| Crystal | System | Theory | Remark | Shortest Rh–Rh bond [angstrom] | Length of the longest rhodium–rhodium bond [angstrom] | Shortest Rh–C bond length to the adsorbate [angstrom] | Longest surface–adsorbate Rh–C bond [angstrom] |
|---|---|---|---|---|---|---|---|
| bare Rh(111) slab | surface Rh atom (bonded to 9 Rh, and to 2 C of the adsorbate; 0.2 Å above the adsorbate-free surface's top heavy atom; one of 2 alike) beside intact adsorbed thiophene, adsorbed at a surface density of 1.01 × 10¹⁴ per cm² | r2SCAN+rVV10 | at best metastable, as a reacted form is lower | 2.67 | 2.83 | 2.09 | 2.19 |